Calculated properties

With PBEsol, we obtain for a nanosheet of P2SeS2 an electron affinity of 3.83 eV.
With PBE, we obtain for ordered In0.5Al0.5P0.5Sb0.5 (Pmm2, No. 25) a formation energy of -0.23 eV per atom.
Calculations on GeZnO2 (P21/m, No. 11) (on the lattice of SnZnO2) with HSE06 yield a theoretical smallest direct gap of 1.994 eV.
Calculations on ReZrSe3Te (P3m1, No. 156) (at 6 GPa) with r2SCAN+D3(BJ) yield a density of states within about 0.2 eV of the Fermi level of 0.621 states/eV per atom.